{"compound": "gaseous MoCp(NO)", "system": "name: (cyclopentadienyl)(nitrosyl)molybdenum", "method": "binary-encounter-Bethe (BEB) theory on Hartree-Fock orbitals with an ωB97M-V threshold", "remark": "not checked against measurements; its ionization threshold is unsure; Hartree-Fock's electronic state may differ from DFT's; a ground state's spin is unsure; spin-contaminated", "total electron-impact ionization cross section at 8 eV [Å²]": 0.207, "total electron-impact ionization cross section at 10 eV [Å²]": 0.593, "total electron-impact ionization cross section at 12 eV [Å²]": 1.69, "total electron-impact ionization cross section at 15 eV [Å²]": 3.39, "total electron-impact ionization cross section at 20 eV [Å²]": 6.85, "total electron-impact ionization cross section at 30 eV [Å²]": 12.2}
{"compound": "amorphous Ga-Zn oxide (Ga:Zn = 5:1)", "system": "O atom (bonded to 2 Ga and 1 Zn; 3.70 Å from the defect) at an O vacancy holding one H (charge -1; as H on metal; the missing O was bonded to 2 Ga and 2 Zn; nearest metals Ga at 1.4 Å, Ga at 1.7 Å, Ga at 2.1 Å, Ga at 3.0 Å and Ga at 3.6 Å)", "method": "LAK on r2SCAN geometries", "remark": "such values missed their lab check; a learned potential made the glass; metals trap two of the electrons, and in HSE06 such forms are almost never as stable as charge +1", "quadrupole coupling C_Q of ¹⁷O [MHz]": 5.41}
{"compound": "K + W system (two neutral atoms in free space)", "system": "head-on impact, CM-frame energies, lowest electronic state obtained", "method": "scalar-relativistic r2SCAN", "remark": "not checked against measurements", "distance of closest approach (at 300 eV) [Å]": 0.841, "distance of closest approach (at 1000 eV) [Å]": 0.606, "distance of closest approach (at 3000 eV) [Å]": 0.4298}
{"compound": "CO2 on C-precovered Ir(111) (3.9 C/nm²)", "system": "1.03 nm² surface supercell", "method": "rev-vdW-DF2", "remark": "the search may have missed a lower arrangement of the layer", "net Bader charge on the adsorbate [e]": -0.02, "work function change on adsorption [eV]": -0.10, "highest harmonic wavenumber of the adsorbate [cm-1]": 2328}
{"compound": "single K atom on freestanding monolayer 1H-MoS2 with an O_S substitutional defect in the upper face", "system": "as adsorbed, incident from above, supercell with 81 atoms in the sheet", "method": "r2SCAN+rVV10", "remark": "the spin state depends on the k-mesh", "highest filled level relative to the vacuum (on the atom's side) [eV]": -3.71, "lowest empty level relative to the vacuum (on the atom's side) [eV]": -3.64}
{"compound": "bare TiN(100) surface", "system": "bis(ethylcyclopentadienyl)ruthenium adsorbed on a full inhibitor layer of pyrrole (bound by pyrrole → C4H4N* + ½ H2; 3.9 per nm²), 1.78 nm² surface unit cell", "method": "rev-vdW-DF2//r2SCAN+rVV10", "remark": "not checked against measurements; the inhibitors move aside, over an unknown barrier", "molecular adsorption energy (negative if bound) [eV]": -0.41}
{"compound": "amorphous In-Ga-Zn oxide (In:Ga:Zn = 4:2:3)", "system": "In atom (with a share of the trapped electrons; neighbours O at 2.08, 2.13, 2.23 and 2.52 Å; nearest metal Ga at 2.69 Å; 1.69 Å from the defect) at an O vacancy (charge 0; the missing O was bonded to 1 In, 1 Ga and 1 Zn; nearest metals Ga at 1.5 Å, In at 1.7 Å, Zn at 2.3 Å, In at 3.2 Å and Zn at 3.4 Å)", "method": "HSE06 ΔSCF on r2SCAN geometries", "remark": "not checked against measurements; a learned potential made the glass", "core-level In 3d binding-energy shift (relative to its element's mean in the defect-free film) [eV]": -0.06}
{"compound": "reaction TaOF3(g) → TaF3(g) + O(g)", "method": "r2SCAN-D4//ωB97X-D3(BJ)", "remark": "not checked against measurements", "bond dissociation energy at 0 K [eV]": 8.25}
{"compound": "α-cristobalite SiO2 (101) with silanol number αOH = 4.9 nm⁻² (single silanols)", "system": "surface O atom (bonded to Si, and to Si of the adsorbate; 0.1 Å above the adsorbate-free surface's top heavy atom) beside the adsorbed product of the step O-SiMe2(NMe2)* + H → O-SiMe2* + HNMe2 (earlier: SiMe2(NMe2)2 binds at O-H and loses NMe2 as HNMe2), adsorbate coverage of 0.61 per nm²", "method": "r2SCAN+rVV10", "remark": "the product may have lower forms", "bond length O-Si [Å]": 1.61, "bond length O-Si (to the adsorbate) [Å]": 1.64}
{"compound": "amorphous In-Ga-Zn oxide (In:Ga:Zn = 5:1:3)", "system": "O atom (bonded to 2 In and 1 Zn; 3.91 Å from the defect) at interstitial H (charge -1; as H on metal; nearest metals In at 2.0 Å, In at 2.0 Å, Zn at 2.4 Å, Zn at 2.8 Å and In at 3.6 Å)", "method": "DFT (r2SCAN)", "remark": "not checked against measurements; a learned potential made the glass; usually not the lowest form at this charge; without the cell's charged background, about 0.2 eV higher per unit of positive charge; with the core hole its sign may differ", "initial-state O 1s binding-energy shift (relative to its element's mean in the defect-free film) [eV]": -0.34, "initial-state O 1s binding-energy shift (relative to the same atom without the defect) [eV]": 0.04}
{"compound": "β-Si3N4(0001) functionalized with NH2 at 6.0/nm² and NH at 6.0/nm²", "system": "band of the umbrella of CH3 bonded to N (6 modes per cell) at the reacting site after the step N-H* + Hf(NMe2)4 → N-Hf(NMe2)3* + HNMe2, 1.5 nm² supercell", "method": "r2SCAN+rVV10", "remark": "such values missed their lab check in r2SCAN+rVV10; the product may have lower forms", "harmonic wavenumber (intensity-weighted mean) [cm-1]": 1435, "harmonic wavenumber with D in place of H [cm-1]": 1078}
{"compound": "amorphous InGaZnO4 with 6.9 OH per nm²", "system": "O atom (in Cl4HOSi2; bonded to H and Si; donating an H bond to O) of the adsorbed product of the step O-Si(SiCl3)Cl2* + H2O → O-Si(SiCl3)Cl(OH)* + HCl (earlier: Si2Cl6 binds at O-H and loses Cl as HCl; SiCl3 = trichlorosilyl), coverage 0.86 per nm²", "method": "r2SCAN ΔSCF on r2SCAN+rVV10 geometries", "remark": "its lab check passed, but had no case like this; one small patch, and a learned potential made the glass; the surface is metastable, as it has a lower form; the product may have lower forms", "core-level O 1s binding energy (from the vacuum level of the adsorbate-free surface, calibrated to one measured line) [eV]": 536.79, "core-level O 1s binding-energy shift (relative to the substrate's own line) [eV]": 2.24, "initial-state part of the O 1s shift (relative to the substrate's own line) [eV]": 0.44, "final-state (screening) part of the O 1s shift (relative to the substrate's own line) [eV]": 1.80}
{"compound": "gaseous SiFI2⁺", "system": "singlet, cation of: fluorodiiodosilyl radical", "method": "ωB97X-D3(BJ)", "Si-F distance [Å]": 1.555, "Si-I distance (center to ligand) [Å]": 2.296, "F-Si-I angle [degrees]": 117, "I-Si-I angle [degrees]": 127}
{"compound": "the gas-phase dissociative ionization e⁻ + TiCl3(OiPr) → TiCl3 + OiPr⁺ (rearranged) + 2 e⁻", "method": "ωB97M-V//ωB97X-D3(BJ)", "remark": "not checked against measurements", "thermochemical threshold energy at 0 K [eV]": 9.51}
{"compound": "wurtzite GaN with Zn on 8.33% of the cation sites and O on 8.33% of the anion sites", "system": "stress-free, one quasi-random Ga44Zn4N44O4 cell, lowest unconstrained path found for polarization reversal in 48 formula units", "method": "DFT (LDA)", "remark": "not checked against measurements", "switching barrier [meV per formula unit]": 113.7}
{"compound": "He + Ir system (two neutral atoms in free space)", "system": "lowest state found, a positive value means Ir is the positive end of the dipole", "method": "scalar-relativistic r2SCAN", "dipole moment (1.4 Å apart) [D]": 0.11, "dipole moment (1.5 Å apart) [D]": -0.12, "dipole moment (1.6 Å apart) [D]": -0.47, "dipole moment (1.8 Å apart) [D]": -1.50, "dipole moment (2 Å apart) [D]": -1.13, "dipole moment (2.2 Å apart) [D]": -0.88}